Calculated properties

| crystal | symmetry | theory | magnetic moment [μB/atom] |
|---|---|---|---|
| triclinic Rb₂AgEuF₆ | P-1, #2 | r2SCAN meta-GGA | 0.60 |
| CsCaCo2Cl8 | P-1 | r²SCAN+U+rVV10 | 0.00 |
| La12Cu5Al | Immm | r2SCAN meta-GGA | 0.00 |
| trigonal CsCaUI₆ | P-31c, #163 | r²SCAN+U | 0.33 |
| triclinic Sr₃Ca₅Mn₈O₂₁ | P1, #1 | r²SCAN+U | 0.81 |
| monoclinic SrEu(OH)₂I₂ | Cm, #8 | r2SCAN meta-GGA | 0.88 |
| monoclinic Li(O₂)₄ | P2/m, #10 | r²SCAN+rVV10 | 0.00 |
| ZnNi9O10 | P-1 | r²SCAN+U | 0.00 |